Computed values

When YScTaNbO₈ in P2, monoclinic is calculated with AM05 (remark: doubtful: it includes the strain energy of another functional's geometry), the energy of mixing from YScTa2O8 and YScNb2O8 in the P2 structure is 0.018 meV/atom.